Calculations on Ba4Sb2O in I4mm (temperature: 500) with r2SCAN+rVV10 yield a lattice contribution to the thermal conductivity at 500 K, maximized over direction (Boltzmann equation, r2SCAN functional) of 0.88 W/(m K), a lattice contribution to the thermal conductivity at 500 K (directional average, single isotope per element, r2SCAN + BTE) of 0.81 W/(m K), a 4-phonon to total scattering rate ratio for heat-carrying modes (phonon BTE, r2SCAN, 500 K) of 12.4 %, a phonon mean-free-path at a normalised accumulated thermal conductivity of 0.5 at 500 K (Peierls–Boltzmann equation, r²SCAN) of 12.9 nm, a phononic thermal conductivity κ_ph parallel to the crystallographic a axis at 500 K from the BTE at the r2SCAN level of 0.88 W/(m K) and a b-axis lattice thermal conductivity at 500 K from the Boltzmann transport equation with r2SCAN of 0.88 W/(m K).